Calculated properties

* CuCo (P3m1): r2SCAN + spin-orbit coupling magnetic anisotropy constant -0.0020 MJ/m³, magnetic anisotropy energy -0.0003 meV per magnetic atom
* Zn₄AuPd (C2/m): r2SCAN meta-GGA field gradient Vzz (Au) 12.9 ×10²¹ V/m², field gradient's asymmetry (Au) 0.17
* ScSrSi₄N₇ (P6₃mc): r2SCAN meta-GGA electron polaron mass 1.8 m_e, hole polaron mass 5.0 m_e
* IrAg₂F₇ (C2/c): r2SCAN shifted to the HSE06 gap onset of direct absorption at 10 per μm 3.15 eV
* CuYOSe (P4/nmm), vanadium incorporated on the Cu sublattice: r2SCAN with HSE06 band edges transition level below conduction band (-1/-2) 0.09 eV
* C2/m BiSe₂(100) covered by P6₃/mmc Lu(0001): r2SCAN+rVV10 with HSE06 band edges (remark: this method failed a lab check: a barrier's change between two metals on one substrate) electron barrier 0.21 eV, hole barrier 0.49 eV
* Ir₆MnMo (P4/mmm): r2SCAN + spin-orbit coupling magnetic anisotropy constant 0.27 MJ/m³, magnetic anisotropy energy 0.19 meV per magnetic atom
* Au₂Sr₆N₃Cl (P3̄m1): r2SCAN meta-GGA field gradient Vzz (Au) 9.83 ×10²¹ V/m², field gradient's asymmetry (Au) 0.00, quadrupole coupling size (Au) 130 MHz, highest NQR line (Au) 65.0 MHz
* PtRhLa₂ (Amm2): r2SCAN meta-GGA field gradient Vzz (Pt) 18.0 ×10²¹ V/m², field gradient's asymmetry (Pt) 0.27
* α-V₂O₅, Si incorporated on the vanadium sublattice (Si(V)), growth conditions most conducive to defect formation: r2SCAN+rVV10 with HSE06 band edges formation energy with Fermi level at valence band top (charge +2) -0.02 eV, formation energy with Fermi level at valence band top (charge +1) 1.22 eV, formation energy with Fermi level at valence band top (charge 0) 2.81 eV, formation energy with Fermi level at valence band top (charge -1) 4.80 eV
* Rh₂NiCo (I4̄m2): r2SCAN + spin-orbit coupling orbital moments (spins along [110], Co) 0.095 μB, orbital moments (spins along [110], Ni) 0.061 μB
* Zn₃Ni₁₂Mn (P4/mmm): r2SCAN + spin-orbit coupling magnetic anisotropy constant -0.33 MJ/m³, magnetic anisotropy energy -0.045 meV per magnetic atom
* BeLiN (P2₁/c), Gd incorporated on the Li sublattice (GdLi), growth conditions most conducive to defect formation: r2SCAN with HSE06 band edges (remark: further charges may be stable) formation energy with Fermi level at valence band top (charge +2) -2.41 eV, formation energy with Fermi level at valence band top (charge +1) 0.35 eV, formation energy with Fermi level at valence band top (charge 0) 3.71 eV
* RuPrBa₂O₆ (C2/m): r2SCAN meta-GGA widest phonon gap 102 cm-1
* Sr2Au2Ga3 (C2/m): r2SCAN meta-GGA field gradient Vzz (Au) 23.4 ×10²¹ V/m², field gradient's asymmetry (Au) 1
* InCo₂Y (Pmma): r2SCAN meta-GGA (remark: has imaginary modes; without LO-TO splitting) highest zone-center phonon frequency 266 cm-1